First-principles data

With r2SCAN+rVV10, we obtain for the reaction H* + H* → H2(g) (recombinative desorption) at neighbouring atoms of two dimers in one row (Si-H and Si-H) on Si(001)-(2×1), otherwise clean, 1 subsurface Sb atom under the site (2.36 nm² slab cell) (remark: this method missed its lab check on barriers) an energy barrier of 2.20 eV and a ΔE‡_rev (adsorbed products) of 0.19 eV.
Calculations on Si-doped rutile TiO2 (1 Si replacing Ti in 8 formula units) ((110) film biaxially strained by 0%, space group C2/m, indexed on the ideal rutile cell with a ≤ b) with DFT-LDA (remark: the same calculation in PBEsol on the r2SCAN+rVV10 structure missed its lab check; for one orientation of the dopants) yield a high-frequency dielectric constant along a of 6.79, an ε∞ along b of 6.79 and an ε∞ along c of 8.08.
With r2SCAN+rVV10, we obtain for a substrate-free ZrO2 film 4 cation layers thick, cut parallel to the (001) plane of the tetragonal P42/nmc crystal (hkl for a 3.6 × 3.6 × 5.2 Å cell, adsorbate-free, in-plane cell optimized, areas quoted as cleaved) (remark: not checked against measurements; the film left that phase as it relaxed, and what it became depends on the search) a cation layer 1–2 spacing (surface layer = 1, avg. of both sides) of 2.470 Å and a cation layer 2–3 spacing (surface layer = 1, avg. of both sides) of 2.784 Å.
Calculations on a Zn atom (bonded to 4 O at 1.94 to 2.06 Å) in amorphous phase of In-Ga-Zn-O with 1:3:2 cation stoichiometry (defect-free, melt-quenched sample 7) with r2SCAN with semicore states (remark: such values missed their lab check; a learned potential made the glass) yield a ⁶⁷Zn quadrupolar coupling constant C_Q of 22.8 MHz.
With ωB97M-V//ωB97X-D3(BJ), we obtain for the gas-phase dissociation ZnCl(dmp)⁻ → ZnCl + dmp⁻ (dmp: 3-dimethylaminopropyl) (remark: not checked against measurements; the ion is at best metastable; a dipole-bound anion wouldn't show in this basis) a dissociation energy D_0 of 3.32 eV.
Calculations on a single Cl atom inserted into amorphous Ru50Ta50 (averaged over structural models, ZPE neglected) with RPBE on rescaled r2SCAN geometries (remark: not checked against measurements; an unconverged hop may be higher; for H in metallic glasses such barriers are mostly above the measured ones; a learned potential made the glass) yield an activation energy for permeation per atom relative to Cl2 gas of 3.21 eV.
Calculations on the gas-phase oxidative addition MoCp2 + H2O → MoHCp2(OH) with transition-state theory with Eckart tunneling on r2SCAN-D4//ωB97X-D3(BJ) (remark: the same calculation in ωB97M-V missed its lab check on rates; needs a change of spin, so may be far slower; may be far slower at low pressure) yield a singlet-channel log₁₀[k∞(100 °C)/(cm³ molecule⁻¹ s⁻¹)] of -18.6, a singlet-channel log₁₀[k∞(200 °C)/(cm³ molecule⁻¹ s⁻¹)] of -17.7, a singlet-channel log₁₀[k∞(300 °C)/(cm³ molecule⁻¹ s⁻¹)] of -17.0 and a singlet-channel log₁₀[k∞(400 °C)/(cm³ molecule⁻¹ s⁻¹)] of -16.5.
With r2SCAN with HSE06 band edges, we obtain for the copper interstitial in β-gallium sesquioxide (growth conditions chosen to minimise the dopant's formation energy, Cu chemical potential 0 eV referenced to the element) (remark: a lower state may be missing; not checked against measurements) a formation energy at the VBM for charge state +2 of -1.68 eV, a formation energy at the VBM for charge state +1 of -0.39 eV and a formation energy with the Fermi level at midgap of 1.71 eV.
Calculations on Al on Si's site next to interstitial H in β-Si3N4 in P63/m (charge -1, spin 1/2, about Cs symmetry, nucleus: Si with 4 N at 1.70 to 1.75 Å, 3.0 Å from the atom with the most spin, mean of 2 alike) with r2SCAN on HSE06 geometries (remark: this charge is never the stable one) yield a spin density integrated over the atom's Voronoi cell of 0.001 electrons.
Calculations on a Zn atom (bonded to 5 O at 1.95 to 2.43 Å) in amorphous oxide of In and Zn in the atomic ratio 1:3 (defect-free, melt-quenched sample 2) with HSE06 on r2SCAN geometries (remark: such values missed their lab check; a learned potential made the glass) yield a ⁶⁷Zn quadrupolar coupling constant C_Q of 27.5 MHz.
Calculations on the reaction SiHI2* → SiHI* + I* on Ni/Si-terminated NiSi(111) with harmonic transition-state theory on optB88-vdW//rev-vdW-DF2 (remark: the same calculation in rev-vdW-DF2 missed its lab check on barriers) yield a log10 of the forward rate constant in s⁻¹ at 200 °C of 11.8, a log10 of the forward rate constant in s⁻¹ at 300 °C of 12.0, a log10 of the forward rate constant in s⁻¹ at 400 °C of 12.1 and a log10 of the reverse rate constant in s⁻¹ at 300 °C, per site at unit coverages of 6.1.
Calculations on a surface Al atom (bonded to 4 O; 3.0 Å below the adsorbate-free surface's top heavy atom) beside reacted W(NtBu)2(NMe2)2 (turned into C12H31N4W (with H from the slab, on O)) on amorphous Al2O3 with a surface OH density of 7.2 nm⁻² (coverage 0.45 × 10¹⁴ cm⁻²) with HSE06 ΔSCF on r2SCAN+rVV10 geometries (remark: its lab check passed, but had no case like this; one small patch, and a learned potential made the glass; the surface is metastable, as it has a lower form; its calibration, in a metal, may not carry over; other products may be lower) yield a BE(Al 2p3/2) relative to E_vac of the surface prior to adsorption (single-line experimental calibration) of 79.31 eV.